WC predicts that YGa4ScN6 (space group P3m1) has an average electron effective mass of 0.21 m0.
r2SCAN predicts that La2N (space group P4/mmm) has a computed VBM–CBM gap of 0.00 eV.